With DFT (LDA), we obtain for polar orthorhombic (Pca21) Hf0.5Zr0.5O2 ((001) film at +1% biaxial strain, one quasi-random Hf16Zr16O64 cell, uniform polarization reversal through the tetragonal structure) (remark: the same calculation in r2SCAN+rVV10 missed its lab check; real films switch at far lower fields) an E_c,int from the path's maximum slope, forward direction of 14.3 MV/cm and an intrinsic coercive field from max. dE/dP along the path, backward switching of 14.1 MV/cm. With DFT-r2SCAN, we obtain for o-HfO2 (Pca21) with 12.5 cation % Al filled layer by layer into adjacent cation planes stacked along [001] and compensating vacancies at 3.12% of the O positions (stress-free, Hf28Al4O62 cell, uniform polarization reversal with oxygen crossing the cation planes, through Pbcm) (remark: the same calculation in r2SCAN+rVV10 missed its lab check; real films switch at far lower fields) an E_c,int from the path's maximum slope, forward direction of 15.6 MV/cm and an intrinsic coercive field from max. dE/dP along the path, backward switching of 15.6 MV/cm.